Simulation summary

| crystal | symmetry | system | method | remark | result |
|---|---|---|---|---|---|
| zinc-blende GaAs | F-43m | N-on-As substitution | r2SCAN | - | Bader charge of the N atom in charge state 0 -1.48 e |
| one H substituting for O in amorphous In-Ga-Zn oxide (In:Ga:Zn = 1:1:2) | - | charge 0, with H bonded to Ga at 1.66 Å, Zn at 1.83 Å, In at 2.20 Å, and 2.65 Å from the nearest O | r2SCAN | a learned potential made the glass | net charge on H by Bader partitioning -0.49 e |
| Cu2O(100) with 5.6 bridging OH per nm² (a model of copper's native oxide) | - | HfCl4 adsorbed on a full inhibitor layer of butanethiol (bound by BuSH + OH* → C4H9S* + H2O; 5.6 per nm²), 1.43 nm² cell, gas at 10 Pa | transition-state theory on r2SCAN+rVV10 | not checked against measurements; with estimated vibrations | log10 of the equilibrium site occupancy (fraction of sites) by the intact molecule at 250 °C, neglecting reactions -10.3 |
| the gas-phase dissociation RhHF2 → RhF2 + H | - | - | B2GP-PLYP-D3(BJ)//ωB97X-D3(BJ) | not checked against measurements | bond dissociation energy at 0 K 1.97 eV |